Computed values

compound	case	theory	remark	result
InGaZnO<sub>4</sub> (amorphous, low density, 5.53 g/cm³)	O atom (bonded to 2 In and 1 Ga; 3.24 Å from the defect) at interstitial H (charge +1; as a hydroxyl; nearest metals In at 2.5 Å, Zn at 2.6 Å, In at 2.6 Å, Zn at 2.7 Å and Ga at 2.9 Å)	HSE06 on r2SCAN geometries	such values missed their lab check; a learned potential made the glass; includes a lasting rearrangement of the glass	quadrupole coupling C_Q of ¹⁷O 4.83 MHz
methylated amorphous SiO<sub>2</sub> with 2.8 Si-CH<sub>3</sub>/nm² and 1.4 OH/nm² (model of SiOCH)	HfCl4 adsorbed on a full inhibitor layer of bis(dimethylamino)dimethylsilane (bound by SiMe2(NMe2)2 + H* → SiC4H12N* + C2H7N; 0.7 per nm²), surface cell area 1.45 nm², p = 10 Pa	transition-state theory on HSE06-D3(BJ)//r2SCAN+rVV10	not checked against measurements; one patch of a glass that a learned potential made; the slab may have a lower form; with estimated vibrations	log10 of the equilibrium fractional coverage by the intact molecule, ignoring reactions (250 °C) -6.9